Simulation summary

When ThFe4As12 [No. 204] is calculated with r²SCAN, the formation energy from the elements is -0.34 eV atom⁻¹.
We ran r²SCAN on Fe4RuAl5 [No. 123] (remark: metallic, and in good metals electrons carry most of the heat) and found that its B/G ratio is 1.45, its longitudinal sound velocity is 6.85 km/s, its transverse wave speed cT is 4.11 km/s, its average sound speed v_avg is 4.54 km/s, its θD is 579 K and its lower limit of lattice thermal conductivity is 1.5 W m⁻¹ K⁻¹.
When Mg2HfZr9 [P4/mmm] is calculated with r²SCAN, the formation energy from the elements is 0.04 eV atom⁻¹.
When AgBi2S3F [P21/m] is calculated with r²SCAN, the energy separation between the two highest valence bands is 0.00 eV.
When La3AlSn3 [C2/m] is calculated with r²SCAN, the formation energy from the elements is -0.79 eV atom⁻¹.
When Ag4AuGa3 [No. 139] is calculated with r²SCAN, the DOS at the Fermi level is 0.30 per eV per atom.
When CrRh2Zn [No. 225] is calculated with r²SCAN, the Cr–Rh nearest-neighbor distance is 2.59 angstrom and the Rh–Zn nearest-neighbor distance is 2.59 angstrom.
When HfZrRhZn [No. 99] is calculated with r²SCAN, the second-order elastic constant C11 is 195 GPa, the second-order elastic constant C12 is 138 GPa, the second-order elastic constant C13 is 115 GPa, the second-order elastic constant C33 is 176 GPa, the second-order elastic constant C44 is 42.1 GPa and the second-order elastic constant C66 is 59.6 GPa.
When NaSbO2 [No. 15] is calculated with r²SCAN, the Sb–O nearest-neighbor distance is 1.98 angstrom and the Na–O nearest-neighbor distance is 2.29 angstrom.
When TaNbCrFe [No. 216] is calculated with r²SCAN, the net magnetization is 0.00 Bohr magnetons per atom.
We ran r2SCAN+rVV10 on PaPoO [P4/nmm] and found that its Pa–O nearest-neighbor distance is 2.36 angstrom and its Pa–Po nearest-neighbor distance is 3.30 angstrom.
When C16H12O3 [No. 4] is calculated with r2SCAN+rVV10, the mean Bader charge on carbon atoms is 0.17 e, the mean Bader charge on hydrogen atoms is 0.07 e and the mean Bader charge on oxygen atoms is -1.15 e.
When TlRhIO6 [No. 149] is calculated with r²SCAN, the DOS at EF with SOC is 0.48 per eV per atom.
We ran r2SCAN+U on Sr16V8O31 [P1] and found that its second-order elastic constant C24 is -3.1 GPa, its second-order elastic constant C25 is 0.5 GPa, its second-order elastic constant C26 is 1.8 GPa, its second-order elastic constant C34 is -4.7 GPa, its second-order elastic constant C35 is 0.8 GPa and its second-order elastic constant C36 is -0.4 GPa.
When Sr2LaYS4 [No. 10] is calculated with r2SCAN+rVV10, the Y–S nearest-neighbor distance is 2.82 angstrom, the La–S nearest-neighbor distance is 2.91 angstrom and the Sr–S nearest-neighbor distance is 2.92 angstrom.
We ran r²SCAN on YZr2Pt9 [No. 123] and found that its real part of the dielectric constant at a wavelength of 633 nm is 17 and its ε″(633 nm) is 38.
We ran HSE06 on CsSrScBr6 [P-31c] and found that its theoretical minimum direct band gap is 4.97 eV and its bandgap calculated with spin–orbit coupling (SOC) is 4.87 eV.
When K2FeSe2 [No. 72] is calculated with r2SCAN+rVV10, the mean Bader charge on potassium atoms is 0.79 e, the mean Bader charge on iron atoms is 0.85 e and the mean Bader charge on selenium atoms is -1.22 e.
We ran r2SCAN+rVV10 on La6SnGe2Te3 [No. 12] and found that its mean Bader charge on lanthanum atoms is 1.56 e, its mean Bader charge on tin atoms is -1.71 e, its mean Bader charge on germanium atoms is -1.87 e and its mean Bader charge on tellurium atoms is -1.31 e.
When MnCo [Imma] is calculated with r²SCAN, the logarithmic derivative of the magnetic moment with respect to volume is 0.50 and the incompressibility K is 138 GPa.
We ran r2SCAN+rVV10 shifted to the HSE06 gap on La2CdCl8 [No. 12] and found that its RI (long-wavelength limit) is 1.86, its high-frequency dielectric constant is 3.46, its n at 589 nm is 1.89, its birefringence in the long-wavelength limit is 0.094, its birefringence Δn at 589 nm is 0.101 and its Abbe number Vd is 36.
We ran r2SCAN shifted to the HSE06 gap on SrHfO3 [No. 167] and found that its refractive index for 589 nm light polarised normal to the c axis is 1.99 and its n (E ∥ c, λ = 589 nm) is 1.97.
We ran r²SCAN on Ag6MgF12 [R-3] and found that its mean Bader charge on silver atoms is 1.14 e, its mean Bader charge on magnesium atoms is 1.80 e and its mean Bader charge on fluorine atoms is -0.72 e.
When Sc2Mg3Zr3 [No. 38] is calculated with r²SCAN, the orbital-resolved DOS at EF for Sc 3d (eV⁻¹ per Sc atom) is 0.74 and the orbital-resolved DOS at EF for Zr 4d (eV⁻¹ per Zr atom) is 0.91.
When C10H12N4O4 [No. 4] is calculated with r2SCAN+rVV10, the electron m* (∥ a) is 4.8 m_0 and the electron effective mass along b is 12 m_0.
When Mg14ZnSn [P-6m2] is calculated with r²SCAN, the DOS at the Fermi level is 0.38 per eV per atom.
When La4Ni2Ru [No. 122] is calculated with r²SCAN, the average atomic basin volume of lanthanum from Bader analysis is 24.4 Å^3, the average atomic basin volume of nickel from Bader analysis is 25.0 Å^3 and the average atomic basin volume of ruthenium from Bader analysis is 28.8 Å^3.
When YNbPd2Sn2 [Pmn21] is calculated with r2SCAN shifted to the HSE06 gap, the na(589 nm) is 5.42, the refractive index along the b axis at 589 nm is 4.78 and the n (E ∥ c, λ = 589 nm) is 4.61.
When Ti3Rh2Zn [P-3m1] is calculated with r²SCAN, the average atomic basin volume of titanium from Bader analysis is 10.3 Å^3, the average atomic basin volume of rhodium from Bader analysis is 22.5 Å^3 and the average atomic basin volume of zinc from Bader analysis is 14.9 Å^3.
We ran r²SCAN on Mg6AgAu5 [Cmmm] and found that its DOS at EF with SOC is 0.27 per eV per atom.
When YCuAuGa2 [No. 129] is calculated with r²SCAN, the spectral reflectance R(λ) at 450 nm is 49 %, the spectral reflectance R(λ) at 550 nm is 54 %, the spectral reflectance R(λ) at 633 nm is 66 % and the spectral reflectance R(λ) at 650 nm is 67 %.
We ran r²SCAN on Sr2Ag4AlSn3 [No. 115] and found that its formation energy from the elements is -0.34 eV atom⁻¹.